First-principles data

Ca2Au10Bi3 [R3m] | r2SCAN+rVV10 | net magnetization 0.00 μB/atom